DFT results

Task: estimate the Boltzmann equation in r2SCAN result for Ca2GeO4 [Pnma].
Answer: relative coherence contribution to the lattice thermal conductivity at 300 K (BTE, r2SCAN) 5.39 %, r2SCAN Boltzmann-transport lattice thermal conductivity anisotropy (highest/lowest direction) at 300 K 1.57, κ_lat along the lowest-conductivity axis (T = 300 K, r²SCAN) 5.14 W/m·K, average phonon linewidth-to-frequency ratio at 300 K from the Boltzmann transport equation with r2SCAN 1.57 % and directionally averaged lattice thermal conductivity κL at 300 K from the r2SCAN phonon BTE 7.06 W/m·K
In experiments on Ca2GeO4 (cunyite, Pnma), the thermal conductivity is 0.03 W/(cm K) (298 K, Cr4+-doped laser crystal).